Calculated properties

Q: What does HISS give for Ni2CuAl3 (Cmmm) (at 20 GPa)?
A: The calculated band gap is 0.00 eV.

Q: What does PET-MAD-S 1.6 (machine-learned potential) give for ordered CuIn0.5Ga0.5Te2 (I-42m, No. 121) (+1.5% biaxial strain in the (001) plane)?
A: The volume is 29.1 Å³/atom.

Task: estimate the DFT-LDA result for In3TaS4 (I-43m, No. 217) (remark: doubtful).
Answer: hole mass (harmonic mean over directions) 1.431 m_e

Task: estimate the PBEsol+D3(BJ) result for Cs2MgICl3 (Immm, No. 71).
Answer: formation energy -2.15 eV/atom

Task: estimate the r2SCAN+D3(BJ) result for Sn2TiSe4Te2 (C2/m).
Answer: lowest optical phonon at the zone centre (negative if imaginary) -37.85 cm⁻¹

Task: estimate the rMS-RPBEl result for BaInAlGe2 (P3m1, No. 156).
Answer: calculated band gap 0.00 eV

Task: estimate the r²SCAN result for Cs2Ag2HfSe3S (P1, No. 1).
Answer: electron effective mass 0.36 m_e

Q: What does HSE06+D3(BJ) give for SrCdAsI (R-3m)?
A: The electron effective mass is 0.17 m_e.